DFT results

[DFT-HSE06] ordered Sn₀.₅Ge₀.₅Te, Te-site S (5-fold site) in a sheet, 1/18 substitution: computed widest gap in the density of states around E_F = 1.324 eV, computed HOMO-LUMO gap = 1.324 eV